Q: What does r2SCAN meta-GGA give for Sn2Ca4Se5S [C2, #5] (remark: doubtful)?
A: The average electron effective mass is 0.16 m_e.

Task: estimate the DFT (PBEsol) result for CuNaSc2O4 [R-3m, #166] ((1,1) superlattice).
Answer: average electron effective mass 0.90 m_e

Task: estimate the r2SCAN meta-GGA result for Al3PAsSb [Cm, #8].
Answer: average electron effective mass 0.33 m_e

Q: What does WC give for ScKS2 [P-3m1, #164]?
A: The average electron effective mass is 0.82 m_e.